Formula & Symmetry & Theory & Imaginary part of the interband dielectric function at 3 eV & Imaginary part of the interband dielectric function at 5 eV \\
\hline
Pd$_{5}$SnSi & P4/mmm, tetragonal & r2SCAN meta-GGA & 11 & 5.7 \\
CaNiCuAl & R3m, rhombohedral & r2SCAN meta-GGA & 6.0 & 4.7 \\